r2SCAN run on Sc₃Hf₃MnSb₂ (space group P-62m) finished: magnetic moment on the hafnium atom = -0.07 μB, magnetic moment on the manganese atom = 2.65 μB
r2SCAN run on ZrTiSn (space group P4/nmm) finished: magnetic moment on the titanium atom = 0.88 μB